[optB88-vdW//rev-vdW-DF2] O₂* → 2 O* on Rh(211) with 1.7 nm⁻² of preadsorbed MeCp, cell cross-section 1.78 nm^2 (remark: the same calculation in rev-vdW-DF2 missed its lab check on clean surfaces' barriers; the layer has a lower arrangement that the search missed; counts from the reactant's rearranged layer; the top may be too high, as its layer is in a higher form than the reactant's; the clean surface's value is doubtful; the clean surface's cell may differ in width): difference in gas-referenced transition-state energy between the covered and clean surfaces (covered − clean) = -0.22 eV
[r²SCAN+rVV10//rev-vdW-DF2] dissociation of adsorbed (CH₃)₃CNH₂ into CH₃C(CH₂)(CH₃)NH₂* and H* on Ru(0001) carrying 0.6 p-cymene per nm², 1.59 nm² cell, cymene: p-cymene (remark: the same calculation in rev-vdW-DF2 missed its lab check on clean surfaces' barriers; the clean surface's cell may differ in width): difference in gas-referenced transition-state energy between the covered and clean surfaces (covered − clean) = 0.31 eV